crystal  case  functional  remark  nearest-neighbour distance dNN of Y (neighbour: N), charge -3 [Å]  Y off-site displacement, q = -3 [Å]
β-trisilicon tetranitride  substitutional Y impurity at the Si site  HSE06 hybrid DFT  this charge state isn't settled  2.10  0.27